First-principles data

monoclinic Pd2Ni2Ti2ZrAs4 (Pm) by DFT-r2SCAN -> ⟨V_Bader⟩(Zr) 13.5 Å3, ⟨V_Bader⟩(Ti) 10.5 Å3, ⟨V_Bader⟩(Ni) 13.3 Å3, ⟨V_Bader⟩(Pd) 17.5 Å3, ⟨V_Bader⟩(As) 20.4 Å3